r²SCAN run on PtSi in Pnma, MnP-type structure, axes b < a < c, in shear on (010) along [001], other stresses relaxed (remark: in r2SCAN the structure is unstable, or nearly so, even before it's strained) finished: minimum Si–Si distance at maximum stress among atoms that are neighbors in the unstrained crystal = 2.51 Å, d_max(Si–Si) at peak stress over the neighbour pairs of the undeformed lattice = 3.44 Å, shortest interatomic distance d(Pt–Si) at the highest stress for pairs that were neighbours before straining = 2.36 Å, maximum Pt–Si bond length at peak stress (bonds as defined in the unstrained crystal) = 3.04 Å, minimum Pt–Pt distance at maximum stress among atoms that are neighbors in the unstrained crystal = 2.88 Å, d_max(Pt–Pt) at peak stress over the neighbour pairs of the undeformed lattice = 2.95 Å